First-principles data

IrB₂ (Pmmn, No. 59), (001) surface, 8.0 Å thick | DFT-LDA | workfunction 4.7 eV
MAX-phase Hf₂AlC, (101̄0) surface, 14.0 Å thick | TM | workfunction 3.9 eV
LaPt₄CuGa₂ (R3̄m, No. 166), (112̄0) surface, 6.4 Å thick | BEEF-vdW | workfunction 4.6 eV
Fe2Ir (C2/m), (001) surface, 17.5 Å film | GGA-PBEsol | workfunction 5.1 eV
Mo₂S₃Te, Re_{Mo} (next to 4 S and 2 Te) in a sheet, sublattice concentration 1/12 | r2SCAN meta-GGA (remark: doubtful) | workfunction 4.7 eV
Co₄Pd (R3̄m, No. 166), (112̄0) surface, 8.9 Å thick | GGA-PBEsol | workfunction 4.6 eV
Ba₂MgAu, (110) thin film, thickness t ≈ 8 Å (ordered-cell indices), Ag substitution at the outermost Au sites | HSE06 hybrid DFT | workfunction 2.4 eV
V₂WSi₆ (C222, No. 21), (001) surface, 12.7 Å thick | HISS (remark: doubtful) | workfunction 4.8 eV
Au₄Zn (R3̄m, No. 166), (101̄1) surface, 10.0 Å thick | HSE06 hybrid DFT | workfunction 4.7 eV
TiWMoAl (F-43m), (110) surface, 4.4 Å film | r²SCAN+SOC | workfunction 4.6 eV
Ta₂WMo (P4mm, No. 99), (110) surface, 4.5 Å thick | r2SCAN meta-GGA | workfunction 4.6 eV
YbAuSb, (101̄0) thin film, ~8 Å thick | GGA-PBEsol | workfunction 4.4 eV